DFT results

clean Ru(0001), reaction RuO4 → RuO3* + O* at a full inhibitor layer of methanesulfonic acid (bound by MeSO3H → CH3SO3* + ½ H2; 5.7 per nm²), less one molecule per cell,, supercell area of 1.57 nm² by optB88-vdW//r2SCAN+rVV10 (remark: not checked against measurements; its electronic state is in doubt; the inhibitors move aside, over an unknown barrier) => reaction energy before product desorption, relative to the separated reactants -2.97 eV